According to HSE, a two-dimensional (2D) nanosheet of manganese(II) bromide (on the lattice of MnCl2) has an electron affinity of 3.19 eV.
At the rSCAN level, a two-dimensional (2D) nanosheet of SbScSe₂Te (+0.5% biaxial strain in its plane) (remark: doubtful) shows an electron affinity of 5.01 eV.
According to PBE0@PBE, a two-dimensional (2D) nanosheet of SSeW (remark: doubtful) has an electron affinity of 2.62 eV.
According to PW91, a two-dimensional (2D) nanosheet of indium monotelluride has an electron affinity of 4.17 eV.